Crystal	Space group	Case	Theory	Workfunction [eV]
Mo3Pt2N	P4132	(001) surface, 5.1 Å film	r2SCAN	4.57